First-principles data

## HfW3C4 [C2/m], (010) slab, 4.7 Å thick
HSE06 results
calculated VBM–CBM gap: 0.00 eV

## YNi2Ga [P63/mmc], (10-10) slab, 10.6 Å thick
GAM results
calculated VBM–CBM gap: 0.00 eV

## HgGeS [P3m1], (11-20) slab, 7.1 Å thick
HSE06 results
calculated VBM–CBM gap: 1.53 eV

## Zr4GeSi [P4/mcc], (101) slab, 6.2 Å thick
HISS results
calculated VBM–CBM gap: 0.00 eV

## BeCdSe2 [Pmc21], (010) slab, 7.0 Å thick
HSE12s results
calculated VBM–CBM gap: 2.88 eV

## TaPd2 [I4/mmm], (001) slab, 12.5 Å thick
LDA results
calculated VBM–CBM gap: 0.00 eV

## BaPt2Al2 [P4/nmm], (100) slab, 6.6 Å thick
rev-vdW-DF2 results
calculated VBM–CBM gap: 0.00 eV

## Zr4RuRh [P4/mmm], (101) slab, 12.5 Å thick
r2SCAN results
calculated VBM–CBM gap: 0.00 eV

## Cd2AgInS4 [Cm]
HSE06 results
calculated VBM–CBM gap: 1.28 eV

## Ti5Ni3 [P4/mmm], (110) surface, 4.2 Å film
r2SCAN results
calculated VBM–CBM gap: 0.00 eV

## La3Ga2Ge4, (001)-oriented slab, about 8 Å thick, orientation given in the ordered crystal's axes, with tin in place of the outermost gallium
HISS+SOC results
calculated VBM–CBM gap: 0.00 eV

## Zn3Se2Te [P63mc], (10-10) slab, 3.5 Å thick
HSE06 results
calculated VBM–CBM gap: 2.87 eV

## ScIn2Ga4AlAs8 [Pm]
M06-HF results
calculated VBM–CBM gap: 5.49 eV

## Cs2Al2P2S [C2/m], (010) slab, 7.9 Å thick
r²SCAN+SOC results
calculated VBM–CBM gap: 2.13 eV

## In2GaAlSe6 [C2/c], (110) slab, 8.7 Å thick
HSEsol results
calculated VBM–CBM gap: 2.22 eV

## Ca2PF [Pmmn], (010) slab, 4.2 Å thick
HSE12s results
calculated VBM–CBM gap: 0.85 eV

## V2MnOs [P4/mmm]
PBEsol results
calculated VBM–CBM gap: 0.00 eV

## Fe2Pd3Pt3 [Fmmm]
GAM results
remark: not the ground state
calculated VBM–CBM gap: 0.00 eV

## InCdTiCl6 [P312], (11-20) surface, 13.2 Å film
HSE06 results
calculated VBM–CBM gap: 2.68 eV

## Ti3PdNi2 [P4/mmm], (110) slab, 7.9 Å thick
r²SCAN+rVV10 results
calculated VBM–CBM gap: 0.00 eV

## ZrCuGaSe3 [Cmcm]
PBEsol results
remark: doubtful: the gap is so narrow that the bands may be crossed or inverted
calculated VBM–CBM gap: 0.07 eV

## Ta5Rh [Cmmm]
MS-PBEl results
calculated VBM–CBM gap: 0.00 eV

## TcP3 [Pnma]
HSE06 results
calculated VBM–CBM gap: 0.95 eV

## BeCdHgTe3 [Cm], (010) slab, 10.9 Å thick
PBEsol results
calculated VBM–CBM gap: 1.30 eV

## Ba2Cu3BiO6 [P4/mmm], (101) slab, 7.3 Å thick
HSE06 results
calculated VBM–CBM gap: 0.00 eV

## Ti3RhPt2 [P4/mmm]
vdW-DF3-opt1 results
calculated VBM–CBM gap: 0.00 eV

## Na2SrCoO4 [I-4], (100) surface, 5.7 Å film
r²SCAN+rVV10 results
calculated VBM–CBM gap: 1.28 eV

## ZrAuGa [P63mc], (11-20) slab, 4.4 Å thick
HSE03 results
calculated VBM–CBM gap: 0.00 eV

## Ag3ZnAl6 [P-3m1]
PBEsol results
calculated VBM–CBM gap: 0.00 eV

## ScAl5N6 [P31m], (10-10) slab, 4.8 Å thick
HISS results
calculated VBM–CBM gap: 4.07 eV

## Ir3Rh2Cu2 [Imm2]
LDA results
calculated VBM–CBM gap: 0.00 eV

## VCoSi [Pnma], (001) slab, 13.5 Å thick
optPBE-vdW results
calculated VBM–CBM gap: 0.00 eV